HISS run on ordered Hg0.25Zn0.75S(11-20) (P3m1, trigonal), 7.7 Å film finished: ionization potential = 7.01 eV